First-principles data

## Co8Rh (100) (I4/mmm, #139), 7.5 Å film
DFT (PBEsol) results
workfunction: 4.53 eV

## Ti2Ge (001) (I4/mmm, #139), 21.4 Å film
DFT (LDA) results
workfunction: 3.92 eV

## Sc2FeSi2 (C2/m), (010) surface, 5.9 Å film
HISS results
remark: doubtful
workfunction: 4.05 eV

## CuAu2Ta (110) (P4mm, #99), 8.1 Å film
r2SCAN+SOC results
workfunction: 4.63 eV

## AlCu4Sc5 (110) (P4/mmm, #123), 9.1 Å film
DFT (PBEsol) results
workfunction: 3.63 eV

## ordered Sn0.5Ge0.5Se, arsenic replacing selenium (As_Se) (next to 2 Ge and 1 Sn) in a sheet, 1 in 16
DFT (LDA) results
remark: doubtful
workfunction: 4.73 eV

## Ga2PdRu, (110) thin film, about 9 Å thick, with Al for the outermost Ga
HISS results
remark: doubtful
workfunction: 4.91 eV

## ordered ScSe0.5S0.5 (11-20) (R3m, #160), 5.5 Å film
DFT (PBEsol) results
workfunction: 3.33 eV

## In2Sc4O (001) (I4/mmm, #139), 7.5 Å film
v2-sregTM results
workfunction: 3.71 eV

## NiVBaAs2 (100) (I-4m2, #119), 5.9 Å film
DFT (PBEsol) results
workfunction: 3.52 eV

## Sn2Ag2Mg2Sr (10-10) (R-3m, #166), 6.8 Å film
SCAN+rVV10 results
workfunction: 3.92 eV

## full-Heusler Ru2TiGe (110), 8.5 Å film
hybrid DFT (HSE06) results
workfunction: 4.25 eV

## Sn2AgSb (11-20) (R-3m, #166), 8.4 Å film
hybrid DFT (HSE06) results
workfunction: 4.25 eV

## TiV3 (P4/nmm), (001) surface, 12.5 Å film
hybrid DFT (HSE06) results
workfunction: 3.31 eV

## Au3Ca2Sr (110) (P4/mmm, #123), 7.7 Å film
DFT (PBEsol) results
workfunction: 2.80 eV

## FeB4 (010) (Pnnm, #58), 5.3 Å film
DFT (PBEsol) results
workfunction: 5.91 eV

## Sr3BaSb2O (100) (I4mm, #107), 12.4 Å film
DFT (r2SCAN) results
workfunction: 2.85 eV

## Sc3Ir2Co (Cmmm), (010) surface, 13.4 Å film
r2SCAN+rVV10 results
workfunction: 4.25 eV

## Mn2GeO4 (010) (Pbam, #55), 9.3 Å film
DFT (PBEsol) results
remark: not the ground state
workfunction: 4.00 eV

## ordered In0.25Ga0.75, (100) thin film, about 8 Å thick ({110} on the underlying tetragonal axes), with Pd for the outermost Ga
DFT (PBEsol) results
workfunction: 3.94 eV

## Ta2NbRu2Cu (P4mm), (110) surface, 4.3 Å film
r2SCAN+SOC results
workfunction: 4.43 eV

## Au6Pd2Hf, (100) thin film, about 12 Å thick (on the ordered crystal's own axes), with Ag for the outermost Au
DFT (r2SCAN) results
workfunction: 4.22 eV

## Cu5Ag2 (101) (I4/mmm, #139), 8.2 Å film
DFT (PBEsol) results
workfunction: 4.49 eV

## ZrScP2 (11-20) (R-3m, #166), 9.2 Å film
DFT (r2SCAN) results
workfunction: 3.82 eV

## TaW2Mo (Fm-3m), (110) surface, 4.5 Å film
AM05 results
workfunction: 4.26 eV

## SnAg5 (100) (Cmmm, #65), 6.3 Å film
WC results
workfunction: 4.20 eV

## Zn2Pt3V, (110) thin film, about 8 Å thick ({110} on the underlying tetragonal axes), with Au for the outermost Pt
DFT (r2SCAN) results
remark: doubtful
workfunction: 4.74 eV

## ZnAg2Ca3 (110) (P4/mmm, #123), 7.7 Å film
hybrid DFT (HSE06) results
workfunction: 2.95 eV

## Cr2Te2BrI, isolated sheet
DFT (LDA) results
remark: doubtful
workfunction: 5.72 eV

## Co3Mn (11-20) (P-6m2, #187), 6.1 Å film
DFT (r2SCAN) results
workfunction: 4.16 eV

## Ca4Sr2Ba (11-20) (P3m1, #156), 10.0 Å film
DFT (r2SCAN) results
workfunction: 2.60 eV

## PdPtFeV (100) (I-4m2, #119), 7.5 Å film
r2SCAN+rVV10 results
remark: doubtful
workfunction: 4.38 eV